Calculated properties

Ga4SnSb2S (I-42m), using the Ga4SnSb2Se cell parameters
functional: mBJ
theoretical smallest direct gap: 0.484 eV

ZrGaAl2 (I4/mmm), under an applied pressure of 15 GPa
functional: HSE06
volume: 15.7 Å³/atom